DFT results

Q: What does DFT (r2SCAN) give for a neutral O vacancy (site 2 of 2) in MgZnO2 (space group Pmc21) (32-atom cell)?
A: The mean outward displacement of first-shell atoms from the defect site is -0.119 angstrom and the largest displacement of a host atom is 0.299 angstrom.